{"compound": "hexagonal GdFeNi₂", "space_group": "P6₃/mmc", "method": "r2SCAN meta-GGA", "theoretical density [g/cc]": 9.16, "energy relative to the most stable decomposition products [meV atom⁻¹]": 14, "cohesion energy [eV/atom]": 4.74, "DOS at E_F [per eV per atom]": 0.60}
{"compound": "ScGaAl2", "space_group": "P4/mmm", "system": "(111) surface", "method": "r2SCAN meta-GGA", "γ_surf [J/m^2]": 1.18}
{"compound": "Y2GaSbO7", "space_group": "Imma", "method": "r2SCAN meta-GGA", "theoretical density [g/cc]": 6.04, "energy relative to the most stable decomposition products [meV atom⁻¹]": 2, "cohesion energy [eV/atom]": 5.87}
{"compound": "cubic Sb₃AsO₆", "space_group": "P2₁3", "method": "HSE06 hybrid DFT", "net spin moment [μB/atom]": 0.00}
{"compound": "cubic LiTaRhIn", "space_group": "F4̄3m", "system": "carriers: holes", "method": "a model fitted to full electron-phonon transport (PBEsol, on bands fitted to HSE06's, with spin-orbit coupling)", "maximum p-type power factor (direction-averaged, from a model fitted to full matrix elements) [μW/(cm K²)]": 33}
{"compound": "monoclinic AgGaSi₂As₄", "space_group": "Pc", "method": "r2SCAN meta-GGA", "formation energy [eV/atom]": -0.14}
{"compound": "rutile-type RuO₂", "method": "HSE06 hybrid DFT", "formation energy [eV/atom]": -1.09, "experimental value": "formation enthalpy -305 kJ/mol"}
{"compound": "(101)-oriented tetragonal BeAu₂SiTe₄ surface", "space_group": "I4̄", "method": "r2SCAN meta-GGA", "γ_surf [J/m^2]": 0.22}
{"compound": "(101̄1)-oriented hexagonal U₂Mo surface", "space_group": "P6/mmm", "method": "r2SCAN+rVV10", "vacuum work function [eV]": 3.95}
{"compound": "trigonal Co₂AlSi₂", "space_group": "P3̄m1", "method": "r2SCAN meta-GGA", "smallest unscreened plasma frequency for any polarisation direction [eV]": 3.73, "largest plasma energy ħω_p along any direction [eV]": 4.84, "plasma frequency ω_p along a [eV]": 4.84, "plasma frequency ω_p along b [eV]": 4.84, "Drude plasma frequency for E ∥ c [eV]": 3.73, "Fermi velocity (RMS average) [10⁵ m/s]": 5.76}
{"compound": "tetragonal LaNiN", "space_group": "P4₂/mmc", "method": "r2SCAN meta-GGA", "modulus of rigidity [GPa]": 47, "elastic modulus [GPa]": 126}
{"compound": "cubic ErNbRuOs", "space_group": "F4̄3m", "method": "r2SCAN meta-GGA", "theoretical density [g/cc]": 13.38, "energy relative to the most stable decomposition products [meV atom⁻¹]": 56, "DOS at E_F [per eV per atom]": 0.16}
{"compound": "hexagonal NF₃", "space_group": "P6₃mc", "method": "a learned potential, harmonic, on a structure that the potential relaxed and DFT didn't", "MLIP-predicted lowest ω_opt(Γ) (< 0 if imaginary) [cm⁻¹]": 8, "highest Γ-point phonon frequency without LO-TO splitting (machine-learning potential) [cm⁻¹]": 1054, "minimum phonon frequency over cell-doubling q-points with a machine-learned interatomic potential (negative values denote imaginary frequencies) [cm⁻¹]": 20, "MLIP minimum phonon frequency ω_min (negative if imaginary, otherwise 0) [cm⁻¹]": 0, "highest phonon wavenumber calculated with a machine-learning force field [cm⁻¹]": 1054, "MLIP-predicted mean phonon wavenumber [cm⁻¹]": 405}
{"compound": "rhombohedral V₃Ru₅CuGe", "space_group": "R3m", "system": "element: Ge", "method": "r2SCAN, harmonic", "RMS displacement of Ge along one axis at 298 K (r2SCAN) [Å]": 0.062}
{"compound": "RuB", "space_group": "P-6m2", "method": "DFT (PBEsol)", "electron-phonon resistivity ρ_e-ph at room temperature in the lowest-resistivity direction (SOC included) [μΩ cm]": 4.75, "anisotropy of the resistivity tensor (largest/smallest eigenvalue) with spin-orbit effects": 3.64, "Ziman electron-phonon resistivity at 77 K with SOC [μΩ cm]": 0.41, "phonon-limited (1/ρ)(dρ/dT) at room temperature (with SOC) [% per K]": 0.443, "Drude scattering time τ at room temperature (with SOC) [fs]": 22.6, "ħω_p (PBEsol+SOC) [eV]": 5.88}
{"compound": "CaO2", "space_group": "Pnnm", "method": "r2SCAN meta-GGA", "theoretical density [g/cc]": 3.22, "energy relative to the most stable decomposition products [meV atom⁻¹]": 73, "cohesion energy [eV/atom]": 4.68, "experimental value": "CaO2 (I4/mmm): density 3.23 g/cm³"}